Computed values

Al2NP in P3m1, trigonal, (11-20) facet, 3.5 Å thick layer by GGA-PBE -> surface formation energy 0.36 J/m2
dhcp aluminium, (10-10) facet, 7.4 Å thick layer by DFT-LDA -> surface formation energy 1.07 J/m2 [measured: Al (fcc, Fm-3m): mean surface energy = 1.1 J/m²]
indium monobismuthide in P4/nmm, tetragonal, (100) facet, 14.9 Å thick layer by WC (remark: doubtful: it includes the strain energy of another functional's geometry) -> surface formation energy 0.50 J/m2
ordered InP0.2As0.8 in I-4, tetragonal, (100) facet, 9.6 Å thick layer by GGA-PBEsol -> surface formation energy 0.76 J/m2